crystal, symmetry, case, theory, calculated density [g/cm^3], cohesive energy [eV/atom], D(EF) [per eV per atom]
ZrCr2H4, I41/a, no spin, DFT-r2SCAN, 6.11, 3.22, 0.61